First-principles data

| compound | case | method | remark | segregation energy from the film's middle (negative if favorable) [eV per Ge] |
|---|---|---|---|---|
| free-standing ZrO$_2$ slab (parent phase: polar orthorhombic Pca21, orientation: (001), cation layers: 6) | polar c axis, 1×2 cell, 2 OH⁻ on the P+ face, 2 H⁺ on the P− face and 1 Ge_Zr per 53 Å², Ge in the P− surface cation layer | r2SCAN on r2SCAN+rVV10 geometries | the same calculation in r2SCAN+rVV10 missed its lab check | -1.308 |
| free-standing Hf$_{0.5}$Zr$_{0.5}$O$_2$ slab (parent phase: polar orthorhombic Pca21, orientation: (001), cation layers: 6) | polar axis c, Hf and Zr in alternate planes, 1×2 cell, with 2 × (OH⁻ added on the positive face and H⁺ added on the negative face), doped with 1 Ge for Hf per 53 Å² cell, dopants in the outermost cation layer at the polarization's negative face | r2SCAN on r2SCAN+rVV10 geometries | the same calculation in r2SCAN+rVV10 missed its lab check; includes a lasting rearrangement of the host | -1.322 |